{"compound": "rhombohedral BaSrNiIr", "space_group": "No. 160", "method": "r²SCAN+rVV10", "computed layer band gap [eV]": 0.00}
{"compound": "WN2", "space_group": "Fd-3m", "system": "O on N's site", "method": "DD-RSH-CAM", "remark": "further charges may be stable", "transition level above valence band (+1/0) [eV]": 1.81, "transition level below conduction band (+1/0) [eV]": 0.00}
{"compound": "anti-CdCl2-type Cs₂O", "system": "hydrogen interstitial", "method": "r²SCAN+rVV10 with HSE06 band edges", "remark": "further charges may be stable", "transition level above valence band (+1/-1) [eV]": 2.20, "transition level below conduction band (+1/-1) [eV]": 0.07}
{"compound": "Cs2RbFe(CN)6", "space_group": "P21/c", "system": "(010) surface, ending in N (out of CN2) over CN (out of CN2), C, Cs, N, C, RbFe, C, N, Cs, C, CN2, CN2 and C", "method": "r2SCAN", "filled surface states above valence top [eV]": 0.40, "tensile surface stress averaged over directions [N/m]": -0.1}
{"compound": "tetragonal Ag₂MgGeO₄", "space_group": "No. 82", "system": "small electron polaron", "method": "r2SCAN", "remark": "no self-trapped carrier was found", "trapping energy [eV]": 0.00}
{"compound": "orthorhombic La₂CuGaSe₅", "space_group": "No. 36", "system": "gallium-site vacancy, optimal growth conditions for forming the defect", "method": "r²SCAN+rVV10 with HSE06 band edges", "remark": "further charges may be stable", "formation energy with Fermi level at valence band top (charge +1) [eV]": 1.72, "formation energy with Fermi level at valence band top (charge -1) [eV]": 2.49, "formation energy with Fermi level at valence band top (charge -3) [eV]": 4.14}
{"compound": "tetragonal WMo₂O₆", "space_group": "No. 136", "system": "(110) surface, O-terminated, with 2 O beneath, from the bulk band edges", "method": "r²SCAN+U", "electron affinity [eV]": 4.75}
{"compound": "orthorhombic SiP", "system": "hydrogen interstitial", "method": "r²SCAN+rVV10 with HSE06 band edges", "transition level above valence band (+1/-1) [eV]": 1.29, "transition level below conduction band (+1/-1) [eV]": 0.58}
{"compound": "rhombohedral ScWN₃", "space_group": "No. 161", "method": "r²SCAN with HSE06 band edges", "p type limit above valence band [eV]": 1.59, "n type limit below conduction band [eV]": 0.18}
{"compound": "triclinic ordered Sb₂Se₂.₂₅S₀.₇₅", "space_group": "No. 2", "system": "(012) surface, SeS-terminated, with 4 Sb beneath, from the bulk band edges", "method": "HSE06", "electron affinity [eV]": 4.10}
{"compound": "monoclinic Cu₂In₂SiS₆", "space_group": "No. 9", "method": "r2SCAN", "nearest neighbours (Si–S) [Å]": 2.10, "nearest neighbours (Cu–S) [Å]": 2.34, "nearest neighbours (In–S) [Å]": 2.48}
{"compound": "pyrite-type CdS2", "space_group": "Pa-3", "system": "Cl on S's site, in the growth that favours it most", "method": "r²SCAN with HSE06 band edges", "remark": "further charges may be stable", "formation energy with Fermi level in mid gap [eV]": 0.64}